Calculated properties

At the r²SCAN level, an O atom (bonded to 2 Ga and 1 Zn; 3.13 Å from the defect) at an O vacancy (charge +2; the missing O was bonded to 2 In, 1 Ga and 1 Zn; nearest metals In at 2.3 Å, Zn at 2.5 Å, In at 3.0 Å, Ga at 3.3 Å and Ga at 3.4 Å) in InGaZnO4 quenched into the amorphous state at 270 K ps⁻¹ (remark: not checked against measurements; a learned potential made the glass; includes a lasting rearrangement of the glass; without the cell's charged background, about 0.2 eV higher per unit of positive charge; with the core hole its sign may differ) shows an O 1s binding energy shift in the initial-state approximation, relative to the O mean in the pristine film of 0.07 eV and an O 1s binding energy shift in the initial-state approximation, relative to the same atom without the defect of -0.19 eV.